Simulation summary

1. BaMgNNa₂O₈P (P3): r2SCAN+rVV10 (remark: doubtful: it includes the strain energy of another functional's geometry) energy relative to the composition-weighted average of Na₂BaMgP₂O₈ and Na₂BaMgN₂O₈ in their P3̄ forms 5.052 meV atom⁻¹